Simulation summary

Crystal & System & Functional & Remark & Result \\
\hline
gaseous TaO(OH)3⁻ & doublet, anion of: trihydroxooxotantalum & ωB97X-D3(BJ) & the ion is at best metastable & min. Ta-O distance (centre to ligand) 1.762 Å; largest Ta–O separation between centre and ligand 2.004 Å; smallest angle subtended at tantalum by two bonded oxygen atoms 92 °; maximum bond angle θ(O-Ta-O) 143 ° \\
cyclo[C(C(C)(CH$_{3}$))CHCHC(CH)CHCH](ads) → cyclo[C(C(C)(CH$_{3}$))CHCHC(C)CHCH](ads) + H(ads) on Ru(10-11) & - & RPBE//rev-vdW-DF2 & - & intrinsic activation energy of the surface step, from the adsorbed reactant 0.68 eV \\
ZnO & point defect Au$_\text{Zn}$, charge 0, spin 1/2, about Cs symmetry, nucleus: O with 3 Zn at 1.94 to 2.02 Å and 1 Au at 2.04 Å, 2.04 Å from the atom with the most spin, mean of 2 alike & hybrid DFT (HSE06) & - & integrated p spin density inside the atomic PAW sphere 0.073 electrons \\
β-Si$_{3}$N$_{4}$(0001) functionalized with NH$_{2}$ at 6.0/nm² and NH at 6.0/nm² & band of the rock of NH2 bonded to Si (the higher in wavenumber of 2 such; 4 modes per cell) at the reacting site after the step N-H* + MoF6 → N-MoF5* + HF, 1.5 nm² supercell & DFT (PBEsol) & not checked against measurements; the product may have lower forms & absolute IR intensity A per cell (E-field perpendicular to the surface) 20 km/mol \\
Ge-doped tetragonal Hf$_{0.5}$Zr$_{0.5}$O$_{2}$ (P42/nmc) with 18.8% of the cation sites substituted & zero stress, one Hf$_{13}$Zr$_{13}$Ge$_{6}$O$_{64}$ special quasirandom structure (SQS) & r²SCAN+rVV10 & this method missed its lab check; the polar phase is strongly distorted; the tetragonal cell is distorted, and is tetragonal only on average & total energy relative to the ferroelectric orthorhombic phase (Pca21) -38.0 meV per formula unit \\
amorphous InGaZnO_x (In/Ga/Zn molar ratio 2/1/3) & O atom (bonded to 3 In and 1 Ga; 3.97 Å from the defect) at an O vacancy (charge +2; the missing O was bonded to 2 In and 1 Zn; nearest metals Zn at 2.1 Å, In at 2.2 Å, In at 2.3 Å, In at 3.3 Å and Zn at 3.5 Å) & HSE06 on r²SCAN geometries & such values missed their lab check; a learned potential made the glass & nuclear quadrupole coupling constant C_Q of ¹⁷O 2.88 MHz \\
bare Cu(111) versus methylated amorphous SiO2 (a model of SiOCH), with 2.8 Si-CH3 and 1.4 OH per nm² & initial uptake of bis(ethylcyclopentadienyl)ruthenium after the inhibitor benzenethiol (100 Pa; a full layer wherever it stays), precursor at 10 Pa & transition-state theory on optB88-vdW//r²SCAN+rVV10 (no better than guessing on published processes) & r2SCAN+rVV10 missed its lab check on sticking probabilities; first steps on ideal surfaces, not a film's selectivity; one patch of a glass that a learned potential made; the limits are for a further step that takes 1 s or no time; the slab may have a lower form; this approach missed its lab check on selectivity; uptake on Cu(111) is rough; uptake on SiOCH may be too high & lower bound on log10 of the ratio of uptake rates, Cu(111) to SiOCH, at 150 °C -22.4; lower bound on log10 of the ratio of uptake rates, Cu(111) to SiOCH, at 250 °C -15.9; log10(uptake rate on Cu(111) / uptake rate on SiOCH) at 150 °C, upper limit -5.7; log10(uptake rate on Cu(111) / uptake rate on SiOCH) at 250 °C, upper limit -5.4 \\
germanium dangling bond with two Si back-bonds and one Ge back-bond near the SiO$_{2}$/Si$_{0.25}$Ge$_{0.75}$(001) interface, Si$_{0.25}$Ge$_{0.75}$ relaxed & 0.9 Å into the Si0.25Ge0.75 from interface 1, total charge 0, reaction: Ge• + H2 → Ge-H + H & hybrid DFT (HSE06) & one path at one site in one model; the released atom ends up bonded, not free; this method missed its lab check & initial-state energy on the reaction path, measured from the bare neutral dangling bond and isolated H$_{2}$ 0.05 eV; E$_{TS}$ relative to neutral DB + H$_{2}$(g) 0.80 eV; ΔE of reaction, isolated reactants to isolated products 1.28 eV \\
transfer of CH$_{3}$NCH$_{2}$ from adsorbed Mo(CH$_{3}$NCH$_{2}$) to the Mo(111) surface, leaving a Mo adatom & - & RPBE//rev-vdW-DF2 & this method puts whole depositions too far uphill & ΔE$_{rxn}$ (species adsorbed separately) 0.01 eV \\
freestanding HfO$_{2}$ membrane with (001) faces and 12 cation layers, derived from the polar oIII polymorph (Pca2_1) & polar axis [001], no adsorbates, faces labeled by the initial (as-cut) polarization direction & r²SCAN+rVV10 & not checked against measurements; the film left that phase as it relaxed, and what it became depends on the search; the phase may yet survive in DFT; a lower form may have been missed & mean cation q$_{Bader}$ (cation layer 7 from the +P face) 2.65 e; mean cation q$_{Bader}$ (cation layer 8 from the +P face) 2.65 e; mean cation q$_{Bader}$ (cation layer 9 from the +P face) 2.65 e; mean cation q$_{Bader}$ (cation layer 10 from the +P face) 2.65 e; mean cation q$_{Bader}$ (cation layer 11 from the +P face) 2.63 e; mean cation q$_{Bader}$ (cation layer 12 from the +P face) 2.58 e \\
In-Gd co-doped wurtzite AlN with 4.17% In and 4.17% Gd on the cation sites & zero stress, one Al$_{44}$In$_{2}$Gd$_{2}$N$_{48}$ special quasirandom structure (SQS) & DFT (LDA) & - & static dielectric constant perpendicular to c at fixed strain 8.64; static dielectric constant along c at fixed strain 10.22 \\
gas-phase reaction AlEt3 + H2S → AlEt2(SH) + C2H6 & - & transition-state theory on ωB97M-V//PBE0-D3(BJ) & not checked against measurements; the barrier from the reactants' complex may be much higher & lg(k′/s⁻¹) at 200 °C and 100 Pa coreactant partial pressure, pseudo-first-order 0.2; lg(k′/s⁻¹) at 300 °C and 100 Pa coreactant partial pressure, pseudo-first-order 0.6; lg(k′/s⁻¹) at 400 °C and 100 Pa coreactant partial pressure, pseudo-first-order 0.9 \\